La3Ga3Al (space group P-1, No. 2), neutral V(La) (next to 2 Al, 6 Ga and 4 La), 28 atoms per supercell
functional: r²SCAN
mean outward shift of the defect site's first shell of neighbours: 0.015 Å
largest shift of a host atom: 0.266 Å

cadmium oxide (space group P3m1, No. 156)
functional: HSE
theoretical widest gap near the Fermi level: 1.069 eV
theoretical gap between filled and empty levels: 1.069 eV
observed: CdO (Fm-3m): optical gap = 2.3 eV (undoped)

CaPt3PdB (space group P6/mmm, No. 191), Au(Pd), site fraction 1/6
functional: GGA-PBEsol
substitution energy: -0.23 eV

Hf2TaIr (space group P4/mmm, No. 123)
functional: HSE
density of states within about 0.2 eV of the Fermi level: 0.586 states/eV per atom
mean Fermi velocity: 5.416 10⁵ m/s

Sr2MnWO6 (space group P21/c, No. 14), neutral V(Sr), 40 atoms per supercell
functional: HSE
remark: not the ground state
theoretical widest gap near the Fermi level: 0.839 eV
theoretical gap between filled and empty levels: 0.000 eV
net spin moment of the cell: 18 μB
largest spin moment on one atom: 4.295 μB

BaHfAs2O8 (space group C2/m, No. 12), N(O) (site 2 of 3), site fraction 1/24
functional: HSE
theoretical gap between filled and empty levels: 2.859 eV
net spin moment of the cell: 1 μB
largest spin moment on one atom: 0.587 μB

YPt4GaAl2 (space group R-3m, No. 166)
functional: GGA-PBEsol
density of states within about 0.4 eV of the Fermi level: 0.259 states/eV per atom

CsTiO6I (space group P312)
functional: GGA-PBEsol
remark: without LO-TO splitting
top optical phonon: 669 cm⁻¹

(100)-oriented ZrPd3 surface (space group I4/mmm, No. 139), thickness t = 5.9 Å
functional: GGA-PBEsol
theoretical band gap: 0.00 eV

CsScS2 (space group P63/mmc), (11-20) surface, 9.6 Å film
functional: r²SCAN+rVV10
electron affinity: 2.20 eV

BaSrBiCl (space group Cm, No. 8)
functional: GGA-PBEsol
remark: doubtful
mean electron mass: 0.39 electron masses

BeCd2O3 (space group Cmc21), (110) surface, 15.0 Å film
functional: HSE
theoretical band gap: 1.74 eV

NbVS4 (space group C2/m, No. 12)
functional: rVV10
energy of formation: -1.07 eV per atom

InGa5Te3Se3, neutral V(Se) (site 1 of 3) in a sheet, 36 atoms per supercell
functional: DFT-LDA
remark: doubtful
electron affinity: 3.75 eV

In3Al5PAs7 (space group Cm, No. 8), Si(Al) (site 2 of 5), site fraction 1/15
functional: r²SCAN
remark: doubtful
substitution energy: 2.15 eV

Hf2WAl2Ga (space group C2/m)
functional: HISS
transverse speed of sound in a polycrystal: 3.217 km/s
elastic Debye temperature: 410.8 K

Ca4PtBiO (space group I4mm, No. 107), Cl(O), site fraction 1/5
functional: optB88-vdW
density of states within about 0.4 eV of the Fermi level: 0.337 states/eV per atom

(110)-oriented MgAgP surface (space group F-43m, No. 216), thickness t = 4.3 Å
functional: GGA-PBEsol
electron affinity: 3.70 eV

(11-20)-oriented Rh3Zn2Sb surface (space group P-3m1, No. 164), thickness t = 4.3 Å
functional: HSE
work function: 4.64 eV

Sr3ZnN (space group R-3m, No. 166)
functional: GGA-PBEsol
density of states within about 0.4 eV of the Fermi level: 0.758 states/eV per atom

YZr3 (space group P63/mmc), (10-11) surface, 7.7 Å film
functional: GGA-PBEsol
work function: 3.38 eV

(110)-oriented V5RhPt4 surface (space group P4/mmm, No. 123), thickness t = 3.8 Å
functional: HSE
theoretical band gap: 0.00 eV

(010)-oriented KCl2 surface (space group C2/m, No. 12), thickness t = 10.8 Å
functional: GGA-PBEsol
electron affinity: 3.86 eV

La3Sc2Ge3 (space group P63/mcm, No. 193), neutral Ge(Sc), 32-atom cell, chemical potentials of the pure elements
functional: r²SCAN+SOC
defect formation energy: 0.16 eV